Simulation summary

With r2SCAN, we obtain for the monoclinic Si₅Sn₂(1 0 0) surface in #12 (hydrogen-terminated film, 16.4 Å thick) an ionisation energy of 4.52 eV. With HSE12s, we obtain for the cubic CaF₆Ti(0 0 1) surface in #225 (film thickness 12.3 Å) an ionisation energy of 11.45 eV. With PBEsol, we obtain for the tetragonal ordered Sn₀.₂₅Ge₀.₇₅(1 1 0) surface in #122 (hydrogen-terminated film, 8.3 Å thick) an ionisation energy of 4.43 eV. Calculations on the trigonal Pb₂SSnTe₂(112̄0) surface in #156 (film thickness 8.8 Å) with r2SCAN+rVV10+SOC yield an ionisation energy of 4.70 eV. Calculations on the (11-20) surface of Zn4S3Te in R3m (7.8 Å film) with r2SCAN yield an ionisation energy of 5.78 eV. With PBEsol, we obtain for the (110) surface of Na2LiRhH6 in Fm-3m (7.6 Å film) an ionisation energy of 5.41 eV. With r2SCAN+rVV10, we obtain for aluminum replacing germanium in a sheet of GeSe (6.25% Al substitution) (remark: doubtful) an ionisation energy of 4.96 eV. Calculations on the tetragonal Be₂P₂Ra(1 0 0) surface in #139 (film thickness 9.4 Å) with r2SCAN+D3(BJ)-ATM yield an ionisation energy of 3.92 eV. Calculations on a free-standing 2D crystal of rhombohedral ordered Zr₀.₇₅Ti₀.₂₅S₂ in #166 (number of layers: 3) with HSE12s yield an ionisation energy of 7.00 eV. Calculations on the (11-20) surface of In4P3As in P3m1 (6.3 Å film) with r2SCAN+D3(BJ)-ATM yield an ionisation energy of 5.62 eV. With HSE06+D3, we obtain for a free-standing 2D crystal of triclinic AsSSi in #2 (number of layers: 2) an ionisation energy of 5.86 eV. With HSE06+D3, we obtain for a free-standing 2D crystal of trigonal InSiTe₃ in #162 (number of layers: 2) an ionisation energy of 5.62 eV. Calculations on the monoclinic Pb₄SSeTe₂(0 1 0) surface in #12 (film thickness 4.4 Å) with r2SCAN yield an ionisation energy of 4.93 eV. Calculations on the monoclinic O₄SnZr(0 0 1) surface in #15 (film thickness 7.6 Å) with r2SCAN yield an ionisation energy of 6.72 eV. With r2SCAN+rVV10, we obtain for a free-standing 2D crystal of monoclinic ordered Sb₂Se₀.₅Te₂.₅ in #10 (1L) an ionisation energy of 5.04 eV. With HSE06+D3(BJ), we obtain for a free-standing 2D crystal of triclinic Bi₄S₂Sb₂Te₇ in #1 (number of layers: 2) (remark: doubtful) an ionisation energy of 5.65 eV. With r2SCAN+SOC, we obtain for the monoclinic HgPb₂S₃(1 0 0) surface in #12 (film thickness 18.0 Å) an ionisation energy of 4.72 eV. Calculations on the monoclinic Ge₃Se₄(0 1 0) surface in #12 (film thickness 7.4 Å) with r2SCAN yield an ionisation energy of 5.30 eV. With r2SCAN, we obtain for a free-standing 2D crystal of Cl₄MoOTl an ionisation energy of 6.56 eV. Calculations on the monoclinic As₆La₅Y(0 1 0) surface in #12 (film thickness 12.8 Å) with HSE06 yield an ionisation energy of 3.45 eV. Calculations on the (110) surface of InAlAsSb in Pmn21 (15.0 Å film) with SCAN yield an ionisation energy of 5.09 eV. Calculations on the (010) surface of RbGaP in C2/m (4.0 Å film) with PBEsol yield an ionisation energy of 2.18 eV. Calculations on the rhombohedral HLaO(112̄0) surface in #166 (film thickness 4.0 Å) with r2SCAN yield an ionisation energy of 4.74 eV. Calculations on a free-standing 2D crystal of monoclinic O₅V₂ in #12 (1L) with mBEEF yield an ionisation energy of 9.35 eV. Calculations on the monoclinic Br₃LiSn(0 1 0) surface in #11 (film thickness 6.5 Å) with r2SCAN yield an ionisation energy of 6.09 eV. Calculations on the monoclinic Ba₃IrO₆(0 1 0) surface in #12 (film thickness 9.0 Å) with HISS (remark: not the ground state; doubtful: the cells may differ in a second way, such as a distortion that only some of them made, so their differences needn't come from the stated change) yield an ionisation energy of 5.74 eV. With LDA, we obtain for the tetragonal CdHg₂S₄Zn(1 0 0) surface in #121 (film thickness 11.5 Å) an ionisation energy of 6.22 eV. With optB88-vdW, we obtain for a sheet of Sn2PtS6 in C2/m (1 layer) an ionisation energy of 6.41 eV. With r2SCAN, we obtain for the (010) surface of Cs2NiPo2 in Immm (8.4 Å film) an ionisation energy of 3.33 eV. With rVV10, we obtain for a free-standing 2D crystal of 1T-PdSe₂ (1L) an ionisation energy of 5.58 eV. With HSE06+D3, we obtain for a free-standing 2D crystal of rhombohedral I₂Sr in #166 (number of layers: 2) an ionisation energy of 7.45 eV. With N12-SX, we obtain for the (11-20) surface of HgGaSbTe in R3m (6.6 Å film) an ionisation energy of 5.03 eV.